Relaxed structures from a DFT study of Ag on Hf's site in HfZrO4 (Pc)

They can include metastable forms and reference structures, such as a clean host or a free molecule. Learned potentials proposed many of the starting structures, and made any amorphous part.

A periodic cell (AgHf23O96Zr24, charge -3), relaxed in HSE06:
144
Lattice="-5.2731 -10.1022 5.0861 -5.25 5.0511 -10.1482 5.2808 -5.0511 -10.1641" pbc="T T T"
Zr -0.154 -1.183 -17.753
O -1.184 0.367 -16.6
O -1.407 -4.921 -16.511
O -0.565 -2.326 -16.149
Hf -2.464 -6.226 -15.231
Hf 0.196 -3.877 -15.246
Ag -2.441 -1.297 -15.173
O -3.844 -5.25 -13.962
O -1.21 -4.841 -13.965
O -3.977 -0.103 -13.881
O -1.103 0.305 -13.839
O 0.701 -2.854 -13.453
O -4.552 -7.926 -13.411
O -1.922 -7.221 -13.412
O -4.564 -2.893 -13.39
O -1.916 -2.142 -12.923
Zr -2.774 -8.923 -12.681
Zr -5.419 -6.248 -12.66
Zr -0.159 -6.218 -12.692
Zr 2.469 -3.862 -12.707
Zr -0.171 -1.16 -12.663
Zr -2.771 1.129 -12.726
Zr -2.802 -3.855 -12.638
O 3.853 -4.864 -11.452
O -3.954 -10.334 -11.407
O -1.372 -9.91 -11.417
O -4.036 -5.236 -11.4
O 1.224 -5.229 -11.432
O -1.393 -4.86 -11.394
O -4.011 -0.209 -11.382
O -1.391 0.223 -11.355
O -3.336 -7.91 -10.882
O -0.713 -7.241 -10.89
O 1.936 -2.864 -10.898
O -5.958 -2.189 -10.851
O -3.326 2.188 -10.896
O -5.932 -7.176 -10.791
O -3.334 -2.916 -10.744
O -0.615 -2.12 -10.685
Hf -2.437 -11.282 -10.155
Hf 0.199 -8.923 -10.162
Hf 2.826 -6.226 -10.179
Hf -2.423 -1.196 -10.155
Hf -5.084 -8.958 -10.149
Hf -2.445 -6.23 -10.139
Hf -5.091 -3.876 -10.123
Hf 0.21 -3.868 -10.115
Hf -5.048 1.181 -10.146
O -3.801 -10.268 -8.888
O -1.182 -9.924 -8.887
O -3.824 -5.237 -8.87
O 1.462 -5.238 -8.909
O -1.185 -4.869 -8.868
O 4.062 -4.901 -8.949
O -3.805 -0.197 -8.871
O -6.417 0.15 -8.902
O -1.191 0.189 -8.856
O -6.459 -4.86 -8.85
O 0.703 -7.897 -8.41
O 3.365 -7.265 -8.428
O -1.925 -7.238 -8.352
O -4.489 2.198 -8.402
O -1.932 -12.282 -8.333
O -4.521 -7.892 -8.314
O -7.2 -7.204 -8.292
O -4.59 -2.895 -8.29
O 0.737 -2.858 -8.338
O -7.203 -2.183 -8.333
O -1.945 -2.168 -8.286
Zr -0.155 -11.293 -7.615
Zr -2.787 -8.917 -7.606
Zr 2.467 -8.89 -7.598
Zr -5.425 -6.253 -7.595
Zr -0.145 -6.234 -7.589
Zr -8.047 -3.864 -7.585
Zr -2.797 -3.869 -7.598
Zr -5.42 -1.182 -7.604
Zr -0.145 -1.198 -7.618
Zr -2.775 1.179 -7.61
Zr 2.502 -3.92 -7.548
O 1.068 -5.07 -6.447
O 1.209 -10.417 -6.34
O -4.03 -10.281 -6.324
O -1.407 -9.926 -6.326
O -9.321 -5.241 -6.324
O -4.074 -5.23 -6.323
O -6.697 -4.875 -6.311
O -1.486 -4.886 -6.331
O -4.037 -0.193 -6.34
O -1.392 0.188 -6.334
O 1.792 -8.08 -5.933
O -0.728 -12.31 -5.786
O -3.358 -7.915 -5.786
O -5.966 -7.227 -5.752
O -0.739 -7.241 -5.785
O -8.605 -2.893 -5.762
O -3.359 -2.861 -5.771
O 1.945 -2.848 -5.765
O -5.994 -2.203 -5.784
O -0.72 -2.183 -5.8
O -3.268 2.142 -5.763
Hf 0.171 -13.987 -5.067
Hf -5.091 -8.936 -5.058
Hf 0.191 -8.944 -5.079
Hf -7.731 -6.246 -5.058
Hf -2.475 -6.231 -5.068
Hf -5.106 -3.874 -5.064
Hf 0.171 -3.876 -5.057
Hf -2.447 -1.173 -5.08
Hf -2.453 -11.294 -5.049
O -3.833 -10.274 -3.799
O -1.223 -9.943 -3.782
O -9.09 -5.217 -3.799
O -3.862 -5.237 -3.8
O -6.472 -4.865 -3.79
O -1.269 -4.845 -3.82
O -3.835 -0.197 -3.801
O -1.202 0.187 -3.823
O -1.935 -7.224 -3.257
O -4.58 -2.87 -3.256
O 0.722 -2.798 -3.289
O -1.939 -2.171 -3.275
O -1.932 -12.298 -3.239
O -4.558 -7.923 -3.243
O -7.179 -7.225 -3.243
Zr -0.143 -6.203 -2.565
Zr -2.782 -8.919 -2.523
Zr -5.416 -6.229 -2.527
Zr -2.797 -3.864 -2.544
Zr -0.158 -1.176 -2.542
O -4.047 -10.285 -1.256
O -4.027 -5.24 -1.262
O -1.403 -4.863 -1.279
O -1.421 -9.906 -1.241
O -0.718 -2.202 -0.757
O -3.344 -7.908 -0.707
O -5.957 -7.226 -0.701
O -3.36 -2.859 -0.749
Hf -2.45 -11.286 0.037
Hf -5.085 -8.926 0.005
Hf -2.438 -6.217 0.003
O -3.834 -10.25 1.273
O -3.833 -5.222 1.264
O -4.579 -7.926 1.828

A periodic cell (AgHf23O96Zr24, charge -2, net moment 1 μB), relaxed in HSE06:
144
Lattice="-5.2731 -10.1022 5.0861 -5.25 5.0511 -10.1482 5.2808 -5.0511 -10.1641" pbc="T T T"
Zr -0.134 -1.127 -17.817
O -1.395 -4.863 -16.491
O -1.37 0.206 -16.503
O -0.698 -2.183 -15.958
Hf -2.439 -6.225 -15.229
Hf 0.193 -3.862 -15.234
Hf -2.418 -1.165 -15.232
Ag -5.02 -8.786 -15.109
O -1.192 -4.864 -13.958
O -3.807 -0.18 -13.954
O -1.176 0.187 -13.975
O -3.836 -5.258 -13.949
O -1.929 -7.238 -13.425
O -4.554 -2.888 -13.4
O 0.696 -2.875 -13.426
O -1.926 -2.178 -13.419
O -4.53 -7.934 -12.891
Zr -0.154 -6.239 -12.689
Zr -2.782 -3.875 -12.681
Zr 2.488 -3.882 -12.689
Zr -0.141 -1.177 -12.702
Zr -2.78 1.196 -12.668
Zr -2.778 -8.926 -12.644
Zr -5.431 -6.228 -12.62
O 3.722 -5.033 -11.547
O -4.012 -10.331 -11.388
O -1.381 -9.923 -11.404
O -4.025 -5.241 -11.378
O 1.167 -5.223 -11.416
O -1.422 -4.871 -11.409
O -4.035 -0.201 -11.408
O -1.392 0.177 -11.428
O -0.698 -7.241 -10.867
O -3.342 -2.862 -10.867
O 1.918 -2.87 -10.87
O -5.965 -2.198 -10.863
O -0.715 -2.19 -10.884
O -3.298 2.118 -10.803
O -3.235 -7.995 -10.661
O -5.962 -7.184 -10.739
Hf -5.053 -8.911 -10.163
Hf 2.81 -6.221 -10.161
Hf 0.172 -3.871 -10.156
Hf -2.446 -1.171 -10.155
Hf -2.444 -11.283 -10.144
Hf 0.193 -8.937 -10.149
Hf -2.434 -6.233 -10.114
Hf -5.08 -3.876 -10.125
Hf -5.069 1.173 -10.128
O -3.832 -10.296 -8.871
O -1.189 -9.929 -8.878
O -3.824 -5.233 -8.861
O 1.409 -5.244 -8.892
O -6.461 -4.871 -8.864
O -1.196 -4.869 -8.876
O 3.991 -4.871 -8.904
O -3.822 -0.195 -8.871
O -6.448 0.173 -8.868
O -1.195 0.18 -8.903
O -1.931 -12.293 -8.353
O 0.714 -2.872 -8.351
O -1.918 -2.187 -8.357
O -4.578 -7.941 -8.287
O 0.708 -7.918 -8.342
O -7.212 -7.211 -8.29
O -1.915 -7.203 -8.279
O 3.349 -7.235 -8.344
O -4.547 -2.876 -8.331
O -7.169 -2.193 -8.339
O -4.565 2.179 -8.318
Zr -0.156 -11.315 -7.587
Zr -2.788 -8.917 -7.62
Zr 2.487 -8.908 -7.608
Zr -5.417 -6.232 -7.594
Zr -0.136 -6.228 -7.597
Zr -8.078 -3.897 -7.579
Zr -2.775 -3.867 -7.595
Zr 2.495 -3.877 -7.647
Zr -5.418 -1.191 -7.594
Zr -0.149 -1.18 -7.628
Zr -2.792 1.196 -7.609
O -9.125 -5.43 -6.44
O -1.408 0.176 -6.362
O -4.037 -10.289 -6.337
O 1.222 -10.261 -6.341
O -1.416 -9.873 -6.337
O -4.017 -5.243 -6.325
O 1.244 -5.223 -6.338
O -1.393 -4.857 -6.328
O -6.612 -4.827 -6.317
O -4.045 -0.18 -6.33
O -8.571 -2.816 -5.852
O -0.763 -12.212 -5.839
O -3.339 -7.913 -5.78
O 1.918 -7.899 -5.791
O -5.977 -7.234 -5.785
O -0.693 -7.223 -5.767
O -3.345 -2.855 -5.804
O 1.931 -2.858 -5.789
O -5.957 -2.168 -5.765
O -0.707 -2.194 -5.82
O -3.336 2.171 -5.773
Hf -2.442 -11.28 -5.073
Hf -5.083 -8.923 -5.078
Hf 0.17 -8.933 -5.071
Hf -7.726 -6.205 -5.08
Hf -2.441 -6.227 -5.068
Hf -5.08 -3.876 -5.063
Hf 0.195 -3.858 -5.059
Hf -2.441 -1.172 -5.07
O -3.85 -10.279 -3.812
O -1.223 -9.9 -3.811
O -9.082 -5.242 -3.763
O -3.817 -5.222 -3.802
O -6.454 -4.882 -3.799
O -1.182 -4.884 -3.804
O -3.834 -0.192 -3.801
O -1.194 0.182 -3.844
O -4.564 -7.921 -3.272
O -1.934 -7.226 -3.255
O 0.702 -2.871 -3.251
O -1.92 -2.22 -3.314
O -1.936 -12.255 -3.232
O -7.197 -7.231 -3.233
O -4.569 -2.875 -3.248
Zr -2.795 -8.923 -2.543
Zr -5.426 -6.237 -2.526
Zr -0.156 -6.241 -2.53
Zr -2.78 -3.863 -2.524
Zr -0.153 -1.148 -2.489
O -4.05 -10.284 -1.281
O -4.051 -5.243 -1.252
O -1.418 -4.884 -1.254
O -1.425 -9.906 -1.244
O -3.354 -7.904 -0.74
O -5.992 -7.244 -0.723
O -3.359 -2.866 -0.726
O -0.712 -2.219 -0.705
Hf -2.472 -11.276 0.029
Hf -5.093 -8.928 -0.008
Hf -2.458 -6.241 0.021
O -3.859 -10.252 1.227
O -3.82 -5.213 1.273
O -4.561 -7.906 1.776

A periodic cell (AgHf23O96Zr24, net moment 1 μB), relaxed in HSE06:
144
Lattice="-5.2731 -10.1022 5.0861 -5.25 5.0511 -10.1482 5.2808 -5.0511 -10.1641" pbc="T T T"
Zr -0.136 -1.203 -17.751
O -1.333 -4.8 -16.51
O -1.413 0.193 -16.479
O -0.691 -2.157 -15.92
Hf -2.441 -6.23 -15.282
Hf 0.193 -3.853 -15.221
Hf -2.445 -1.187 -15.226
O -3.817 -5.241 -13.99
O -1.192 -4.879 -13.987
O -3.818 -0.173 -13.962
O -1.189 0.189 -13.954
O -4.594 -7.95 -13.358
O -1.93 -7.224 -13.436
O -4.554 -2.863 -13.415
O 0.721 -2.856 -13.416
O -1.916 -2.177 -13.416
Zr -2.788 -8.907 -12.689
Zr -5.416 -6.235 -12.678
Zr -0.148 -6.237 -12.712
Zr -2.789 -3.867 -12.704
Zr 2.486 -3.871 -12.677
Zr -0.142 -1.173 -12.686
Zr -2.763 1.178 -12.688
O -4.062 -10.28 -11.398
O -1.469 -9.93 -11.405
O -4.033 -5.236 -11.429
O 1.22 -5.23 -11.421
O -1.411 -4.86 -11.43
O 3.858 -4.858 -11.408
O -3.97 -0.214 -11.412
O -1.377 0.194 -11.407
O -3.354 -7.904 -10.869
O -0.721 -7.249 -10.909
O -3.376 -2.857 -10.874
O 1.923 -2.856 -10.868
O -0.718 -2.197 -10.885
O -3.338 2.188 -10.879
O -5.983 -7.22 -10.844
O -6.014 -2.16 -10.817
Hf 0.174 -8.93 -10.181
Hf -2.444 -6.226 -10.168
Hf 0.183 -3.876 -10.158
Hf -2.431 -1.178 -10.158
Hf -5.067 1.17 -10.19
Hf -2.463 -11.272 -10.142
Hf -5.088 -8.917 -10.146
Hf 2.823 -6.231 -10.145
Hf -5.076 -3.892 -10.145
O -3.823 -10.27 -8.87
O -1.184 -9.928 -8.884
O -3.85 -5.223 -8.904
O 1.43 -5.242 -8.885
O -1.197 -4.882 -8.906
O 4.053 -4.887 -8.861
O -3.805 -0.166 -8.884
O -6.479 0.055 -8.934
O -1.176 0.172 -8.876
O -6.505 -4.808 -8.848
O -1.918 -7.233 -8.36
O -4.58 -2.854 -8.359
O -1.905 -12.296 -8.342
O 0.717 -7.973 -8.346
O -4.557 -7.916 -8.328
O 3.341 -7.269 -8.344
O -7.192 -7.21 -8.329
O 0.699 -2.868 -8.346
O -1.923 -2.178 -8.341
O -4.592 2.133 -8.309
Zr 2.484 -8.962 -7.654
Zr -0.158 -11.297 -7.619
Zr -2.775 -8.914 -7.601
Zr -0.144 -6.25 -7.627
Zr -5.427 -6.239 -7.604
Zr -2.781 -3.866 -7.625
Zr 2.474 -3.868 -7.611
O -7.173 -2.103 -7.588
Zr -0.141 -1.175 -7.594
Zr -5.305 -1.137 -7.581
Zr -2.768 1.188 -7.595
Zr -8.113 -3.969 -7.494
O 1.242 -10.301 -6.371
O -4.025 -5.248 -6.359
O -1.403 -4.868 -6.379
O -4.032 -10.293 -6.322
O -1.396 -9.925 -6.338
O -9.304 -5.251 -6.304
O 1.219 -5.233 -6.343
O -6.658 -4.886 -6.29
O -4.01 -0.178 -6.307
O -1.407 0.183 -6.319
O -0.711 -12.293 -5.787
O -3.337 -7.923 -5.792
O 1.924 -7.924 -5.816
O -0.709 -7.252 -5.826
O -5.972 -7.247 -5.785
O -3.355 -2.85 -5.834
O 1.907 -2.828 -5.816
O -5.945 -2.179 -5.768
O -0.715 -2.185 -5.791
O -3.352 2.204 -5.803
O -8.63 -2.937 -5.631
Hf -2.451 -11.273 -5.062
Hf -5.07 -8.927 -5.053
Hf 0.191 -8.923 -5.077
Hf -2.435 -6.226 -5.098
Hf 0.184 -3.873 -5.084
Hf 0.148 -13.984 -5.031
Hf -7.712 -6.248 -5.029
Hf -5.046 -3.931 -5.046
Hf -2.447 -1.187 -5.046
O -1.196 -4.896 -3.878
O -3.817 -10.271 -3.783
O -1.198 -9.914 -3.803
O -9.108 -5.257 -3.775
O -3.814 -5.233 -3.846
O -6.456 -4.878 -3.782
O -3.829 -0.159 -3.8
O -1.201 0.184 -3.788
O -1.937 -12.282 -3.261
O -7.208 -7.244 -3.256
O -1.917 -7.215 -3.271
O 0.706 -2.885 -3.265
O -4.549 -2.829 -3.329
O -1.926 -2.182 -3.251
O -4.552 -7.913 -3.247
Zr -2.771 -8.879 -2.521
Zr -5.418 -6.226 -2.5
Zr -0.177 -6.171 -2.536
Zr -2.784 -3.899 -2.486
Zr -0.177 -1.213 -2.522
O -4.181 -5.073 -1.385
O -1.227 -4.671 -1.392
O -1.408 -9.907 -1.251
O -4.048 -10.223 -1.235
O -3.34 -7.891 -0.659
O -5.987 -7.236 -0.695
O -3.348 -2.838 -0.709
O -0.686 -2.13 -0.663
Hf -2.472 -11.258 0.014
Hf -5.098 -8.906 0.052
Ag -2.368 -6.378 0.199
O -3.832 -5.317 1.204
O -3.875 -10.321 1.296
O -4.52 -7.942 1.873

A periodic cell (AgHf23O96Zr24, charge +1, net moment 2 μB), relaxed in HSE06:
144
Lattice="-5.2731 -10.1022 5.0861 -5.25 5.0511 -10.1482 5.2808 -5.0511 -10.1641" pbc="T T T"
Zr -0.135 -1.147 -17.815
O -1.386 -4.854 -16.488
O -1.369 0.205 -16.533
O -0.696 -2.176 -15.986
Hf -2.435 -6.19 -15.209
Hf 0.187 -3.852 -15.228
Hf -2.429 -1.168 -15.243
Ag -4.985 -8.775 -15.047
O -1.215 -4.881 -13.965
O -3.818 -0.198 -13.965
O -1.182 0.193 -14.002
O -3.865 -5.291 -13.919
O -1.943 -7.258 -13.439
O -4.559 -2.894 -13.406
O 0.7 -2.863 -13.434
O -1.92 -2.178 -13.437
Zr -2.659 -8.976 -12.669
O -4.532 -8.009 -12.664
Zr -0.153 -6.241 -12.683
Zr -2.789 -3.85 -12.675
Zr 2.474 -3.881 -12.693
Zr -0.145 -1.169 -12.71
Zr -2.785 1.174 -12.69
Zr -5.47 -6.132 -12.567
O 3.719 -5.03 -11.56
O -3.964 -10.359 -11.451
O -1.365 -9.932 -11.384
O -4.031 -5.211 -11.357
O 1.158 -5.22 -11.412
O -1.422 -4.857 -11.412
O -4.031 -0.191 -11.415
O -1.386 0.185 -11.436
O -3.301 -7.925 -10.857
O -0.735 -7.256 -10.886
O 1.939 -2.872 -10.864
O -3.342 -2.842 -10.872
O -5.976 -2.182 -10.856
O -0.71 -2.182 -10.895
O -3.301 2.14 -10.835
O -5.983 -7.165 -10.7
Hf -5.075 -8.929 -10.209
Hf 2.795 -6.213 -10.18
Hf 0.182 -3.85 -10.151
Hf -2.437 -1.162 -10.153
Hf -2.442 -11.306 -10.131
Hf 0.196 -8.919 -10.133
Hf -2.425 -6.171 -10.12
Hf -5.075 -3.837 -10.102
Hf -5.068 1.178 -10.149
O 4.087 -4.786 -8.976
O -3.825 -10.271 -8.908
O -1.179 -9.933 -8.864
O -3.813 -5.209 -8.852
O 1.448 -5.216 -8.888
O -1.182 -4.872 -8.882
O -3.826 -0.173 -8.874
O -6.455 0.205 -8.872
O -1.193 0.189 -8.897
O -6.463 -4.844 -8.847
O -4.54 -7.93 -8.354
O -1.91 -7.24 -8.352
O -1.91 -2.181 -8.355
O -4.541 2.222 -8.353
O -1.905 -12.296 -8.323
O 0.73 -7.906 -8.35
O -7.205 -7.21 -8.256
O 3.35 -7.174 -8.345
O -4.552 -2.85 -8.325
O 0.733 -2.847 -8.349
O -7.189 -2.158 -8.334
Zr -0.131 -11.3 -7.597
Zr -2.777 -8.929 -7.608
Zr 2.495 -8.888 -7.606
Zr -5.395 -6.246 -7.616
Zr -0.142 -6.233 -7.601
Zr 2.475 -3.85 -7.625
Zr -8.009 -3.824 -7.576
Zr -2.776 -3.849 -7.581
Zr -5.418 -1.16 -7.601
Zr -0.157 -1.173 -7.597
Zr -2.788 1.187 -7.606
O -9.179 -5.395 -6.437
O -1.416 0.178 -6.363
O -4.028 -10.307 -6.339
O 1.246 -10.286 -6.328
O -1.399 -9.978 -6.316
O -4.034 -5.245 -6.321
O 1.235 -5.229 -6.344
O -6.652 -4.869 -6.308
O -1.406 -4.879 -6.335
O -4.055 -0.179 -6.333
O -3.333 -7.933 -5.796
O 1.914 -7.914 -5.79
O -5.941 -7.253 -5.777
O -0.717 -7.266 -5.806
O 1.922 -2.859 -5.788
O -3.383 -2.847 -5.807
O -6.051 -2.218 -5.818
O -0.735 -2.206 -5.818
O -3.333 2.156 -5.767
O -0.689 -12.297 -5.73
O -8.657 -2.887 -5.726
Hf -5.066 -8.959 -5.077
Hf 0.17 -8.941 -5.064
Hf -7.64 -6.292 -5.07
Hf -2.451 -6.238 -5.07
Hf -5.088 -3.879 -5.071
Hf 0.178 -3.875 -5.066
Hf -2.471 -1.161 -5.094
Hf -2.449 -11.303 -5.033
O -9.113 -5.121 -3.922
O -1.215 0.17 -3.859
O -3.836 -10.295 -3.782
O -1.234 -9.884 -3.781
O -3.827 -5.239 -3.797
O -6.435 -4.907 -3.785
O -1.197 -4.89 -3.812
O -3.853 -0.195 -3.803
O -4.567 -7.938 -3.262
O -1.94 -7.227 -3.251
O -4.587 -2.88 -3.263
O 0.692 -2.89 -3.263
O -1.947 -2.225 -3.33
O -1.871 -12.264 -3.207
O -7.208 -7.203 -3.225
Zr -2.803 -8.902 -2.516
Zr -5.387 -6.257 -2.507
Zr -0.157 -6.237 -2.533
Zr -2.8 -3.884 -2.533
Zr -0.274 -1.217 -2.547
O -1.415 -4.868 -1.265
O -4.056 -10.283 -1.197
O -1.427 -9.904 -1.226
O -4.042 -5.234 -1.241
O -3.359 -7.894 -0.712
O -5.984 -7.258 -0.709
O -3.372 -2.848 -0.74
O -0.726 -2.214 -0.728
Hf -5.096 -8.912 0.034
Hf -2.46 -6.209 0.006
Hf -2.48 -11.29 0.073
O -3.829 -5.215 1.291
O -3.842 -10.296 1.381
O -4.543 -7.918 1.823

A periodic cell (AgHf23O96Zr24, net moment 1 μB), relaxed in HSE06:
144
Lattice="-5.2731 -10.1022 5.0861 -5.25 5.0511 -10.1482 5.2808 -5.0511 -10.1641" pbc="T T T"
Zr -0.128 -1.142 -17.803
O -1.393 -4.852 -16.484
O -1.372 0.205 -16.526
O -0.696 -2.177 -15.972
Hf -2.436 -6.202 -15.211
Hf 0.191 -3.862 -15.231
Hf -2.427 -1.165 -15.238
Ag -4.974 -8.777 -15.023
O -1.215 -4.876 -13.961
O -3.813 -0.186 -13.96
O -1.176 0.188 -13.997
O -3.866 -5.285 -13.922
O -1.947 -7.247 -13.424
O -4.56 -2.892 -13.409
O 0.701 -2.869 -13.432
O -1.926 -2.178 -13.43
Zr -2.664 -8.969 -12.655
O -4.535 -7.995 -12.71
Zr -0.154 -6.242 -12.686
Zr -2.789 -3.853 -12.675
Zr 2.487 -3.894 -12.697
Zr -0.141 -1.176 -12.709
Zr -2.785 1.19 -12.68
Zr -5.471 -6.124 -12.581
O 3.73 -5.025 -11.552
O -3.974 -10.349 -11.419
O -1.368 -9.928 -11.38
O -4.035 -5.21 -11.361
O 1.164 -5.224 -11.415
O -1.423 -4.859 -11.409
O -4.036 -0.198 -11.415
O -1.389 0.179 -11.439
O -0.729 -7.257 -10.883
O 1.939 -2.874 -10.869
O -3.345 -2.845 -10.872
O -0.71 -2.185 -10.893
O -3.307 -7.92 -10.847
O -5.975 -2.187 -10.848
O -3.299 2.116 -10.817
O -5.976 -7.17 -10.73
Hf -5.073 -8.925 -10.194
Hf 2.813 -6.218 -10.182
Hf 0.185 -3.856 -10.156
Hf -2.446 -1.16 -10.157
Hf -2.439 -11.308 -10.126
Hf 0.2 -8.928 -10.136
Hf -2.425 -6.182 -10.121
Hf -5.078 -3.843 -10.096
Hf -5.07 1.171 -10.139
O 4.086 -4.785 -8.962
O -3.819 -10.271 -8.896
O -1.174 -9.936 -8.862
O -3.808 -5.211 -8.854
O 1.453 -5.22 -8.89
O -6.464 -4.866 -8.857
O -1.176 -4.875 -8.881
O -3.829 -0.18 -8.873
O -6.46 0.194 -8.863
O -1.2 0.193 -8.904
O 0.734 -2.851 -8.36
O -1.915 -2.186 -8.367
O -1.914 -12.29 -8.313
O -4.542 -7.928 -8.349
O 0.73 -7.909 -8.346
O -7.207 -7.212 -8.288
O -1.91 -7.239 -8.348
O 3.351 -7.173 -8.335
O -4.551 -2.862 -8.317
O -7.196 -2.187 -8.309
O -4.555 2.212 -8.336
Zr -0.125 -11.316 -7.595
Zr -2.774 -8.931 -7.607
Zr 2.496 -8.89 -7.606
Zr -5.401 -6.243 -7.61
Zr -0.137 -6.233 -7.601
Zr -8.072 -3.927 -7.581
Zr -2.771 -3.852 -7.58
Zr 2.478 -3.853 -7.628
Zr -5.434 -1.179 -7.59
Zr -0.161 -1.173 -7.623
Zr -2.79 1.196 -7.609
O -9.126 -5.431 -6.442
O -1.412 0.176 -6.363
O -4.035 -10.298 -6.348
O 1.242 -10.282 -6.328
O -1.403 -9.976 -6.318
O -4.021 -5.249 -6.322
O 1.235 -5.227 -6.341
O -1.4 -4.877 -6.332
O -6.615 -4.836 -6.314
O -4.055 -0.181 -6.332
O -3.341 -7.925 -5.798
O 1.913 -7.909 -5.788
O -0.72 -7.268 -5.809
O -5.974 -7.243 -5.799
O -3.368 -2.852 -5.802
O 1.922 -2.86 -5.799
O -6.021 -2.19 -5.774
O -0.726 -2.207 -5.835
O -3.334 2.158 -5.762
O -0.682 -12.3 -5.724
O -8.653 -2.886 -5.721
Hf -5.084 -8.94 -5.093
Hf 0.172 -8.939 -5.069
Hf -7.708 -6.232 -5.11
Hf -2.452 -6.232 -5.069
Hf -5.081 -3.881 -5.068
Hf 0.181 -3.863 -5.058
Hf -2.448 -1.172 -5.07
Hf -2.451 -11.305 -5.043
O -3.844 -10.288 -3.818
O -1.236 -9.881 -3.791
O -3.823 -5.229 -3.798
O -9.116 -5.114 -3.844
O -6.448 -4.893 -3.791
O -1.189 -4.891 -3.809
O -3.849 -0.197 -3.803
O -1.201 0.177 -3.848
O -4.577 -7.928 -3.281
O -1.939 -7.225 -3.257
O -4.583 -2.878 -3.25
O 0.703 -2.869 -3.264
O -1.925 -2.223 -3.317
O -1.885 -12.254 -3.21
O -7.229 -7.193 -3.226
Zr -2.815 -8.906 -2.54
Zr -5.407 -6.252 -2.515
Zr -0.162 -6.237 -2.527
Zr -2.783 -3.865 -2.528
Zr -0.158 -1.155 -2.491
O -4.056 -10.282 -1.278
O -1.42 -4.879 -1.254
O -1.428 -9.895 -1.24
O -4.05 -5.237 -1.24
O -3.365 -7.896 -0.738
O -5.991 -7.251 -0.715
O -3.364 -2.851 -0.728
O -0.715 -2.217 -0.708
Hf -2.48 -11.285 0.04
Hf -5.095 -8.936 -0.001
Hf -2.465 -6.235 0.027
O -3.854 -10.248 1.231
O -3.83 -5.219 1.294
O -4.559 -7.924 1.813
